orthorhombic BaZnInGa₂ (space group Imm2, No. 44) by r²SCAN → real permittivity ε′ at 633 nm -3.2, imaginary part of the dielectric function at 633 nm 23
Ba5Mg4Ag4 (space group I4/m) by r²SCAN → real permittivity ε′ at 633 nm -8.9, imaginary part of the dielectric function at 633 nm 13
hexagonal Pd₂AuZn₆ (space group P6̄2m, No. 189) by r²SCAN → real permittivity ε′ at 633 nm -14, imaginary part of the dielectric function at 633 nm 7.3
trigonal Pa₂PI₂ (space group P3̄m1, No. 164) by r2SCAN+rVV10 → real permittivity ε′ at 633 nm 4.2, imaginary part of the dielectric function at 633 nm 6.0
tetragonal LaRuPdGe₂ (space group I4̄m2, No. 119) by r²SCAN → real permittivity ε′ at 633 nm -3.0, imaginary part of the dielectric function at 633 nm 17
tetragonal BaPdAs (space group I4₁md, No. 109) by r2SCAN+rVV10 → real permittivity ε′ at 633 nm 0.16, imaginary part of the dielectric function at 633 nm 9.6
orthorhombic Ti₃Ge (space group Pmmn, No. 59) by r²SCAN → real permittivity ε′ at 633 nm 0.86, imaginary part of the dielectric function at 633 nm 23
ScNi7 (space group P-6m2) by r²SCAN → real permittivity ε′ at 633 nm -9.8, imaginary part of the dielectric function at 633 nm 17
rock salt AgF by r²SCAN → real permittivity ε′ at 633 nm 4.9, imaginary part of the dielectric function at 633 nm 1.7
orthorhombic YGe₂ (space group Cmcm, No. 63) by r²SCAN → real permittivity ε′ at 633 nm -3.8, imaginary part of the dielectric function at 633 nm 14
cubic Zr₂TcRu (space group Fm3̄m, No. 225) by r²SCAN → real permittivity ε′ at 633 nm 18, imaginary part of the dielectric function at 633 nm 24
trigonal ScMg₂Au₃ (space group P3̄m1, No. 164) by r²SCAN → real permittivity ε′ at 633 nm -12, imaginary part of the dielectric function at 633 nm 9.3
hexagonal LaRu₃B₂ (space group P6/mmm, No. 191) by r²SCAN → real permittivity ε′ at 633 nm 0.74, imaginary part of the dielectric function at 633 nm 14
tetragonal Sr₂Pt₄Al₃Sn (space group P4̄m2, No. 115) by r²SCAN → real permittivity ε′ at 633 nm -11, imaginary part of the dielectric function at 633 nm 16
monoclinic Mo₂P (space group P2₁/m, No. 11) by r²SCAN → real permittivity ε′ at 633 nm 9.4, imaginary part of the dielectric function at 633 nm 34
orthorhombic Y₆MgRh₂ (space group Immm, No. 71) by r²SCAN → real permittivity ε′ at 633 nm -3.0, imaginary part of the dielectric function at 633 nm 23
tetragonal MnAl₃ (space group I4/mmm, No. 139) by r²SCAN → real permittivity ε′ at 633 nm 5.6, imaginary part of the dielectric function at 633 nm 33
orthorhombic Pd₅CuBi₂ (space group Pmma, No. 51) by r²SCAN → real permittivity ε′ at 633 nm -4.2, imaginary part of the dielectric function at 633 nm 20
orthorhombic ZrNi₂Pt (space group Cmcm, No. 63) by r²SCAN → real permittivity ε′ at 633 nm 7.9, imaginary part of the dielectric function at 633 nm 33
trigonal Ba₂NiOsO₆ (space group P3̄m1, No. 164) by r2SCAN+U → real permittivity ε′ at 633 nm 6.9, imaginary part of the dielectric function at 633 nm 0.66
monoclinic Au₃SnSb (space group P2₁/m, No. 11) by r2SCAN+rVV10 → real permittivity ε′ at 633 nm -2.4, imaginary part of the dielectric function at 633 nm 20
Ag5Zn2Ga2 (space group P-1) by r²SCAN → real permittivity ε′ at 633 nm -22, imaginary part of the dielectric function at 633 nm 19
monoclinic Ti₂PdGe₂ (space group C2/m, No. 12) by r²SCAN → real permittivity ε′ at 633 nm 1.1, imaginary part of the dielectric function at 633 nm 19
hexagonal NiPt (space group P6̄m2, No. 187) by r²SCAN → real permittivity ε′ at 633 nm -20, imaginary part of the dielectric function at 633 nm 26
tetragonal MgPd₁₅Bi₄ (space group P4/mmm, No. 123) by r²SCAN → real permittivity ε′ at 633 nm -5.8, imaginary part of the dielectric function at 633 nm 39
monoclinic Ag₄In₃Sn₂ (space group C2/m, No. 12) by r²SCAN → real permittivity ε′ at 633 nm -21, imaginary part of the dielectric function at 633 nm 19
tetragonal La₂Pt₄CuAl₃ (space group P4̄m2, No. 115) by r²SCAN → real permittivity ε′ at 633 nm -6.0, imaginary part of the dielectric function at 633 nm 15
trigonal LaAuSb (space group P3m1, No. 156) by r2SCAN+rVV10 → real permittivity ε′ at 633 nm 5.3, imaginary part of the dielectric function at 633 nm 18
orthorhombic Y₂RhIrAl (space group Imm2, No. 44) by r²SCAN → real permittivity ε′ at 633 nm 1.5, imaginary part of the dielectric function at 633 nm 13
orthorhombic Y₃Ag₅Zn₆ (space group Immm, No. 71) by r²SCAN → real permittivity ε′ at 633 nm -12, imaginary part of the dielectric function at 633 nm 13
trigonal RhPdPt (space group P3m1, No. 156) by r²SCAN → real permittivity ε′ at 633 nm -25, imaginary part of the dielectric function at 633 nm 24
orthorhombic ScZr₅Ru₆ (space group Cmmm, No. 65) by r²SCAN → real permittivity ε′ at 633 nm 3.4, imaginary part of the dielectric function at 633 nm 24